- Ir1 Rh7 (space group #225): PBEsol density of states within about 0.2 eV of the Fermi level 1.259 states/eV per atom, shear modulus (Hill average) 185.9 GPa, Young's modulus (Hill average) 464.4 GPa, elastic constant C11 495.0 GPa, elastic constant C12 215.1 GPa, elastic constant C44 224.8 GPa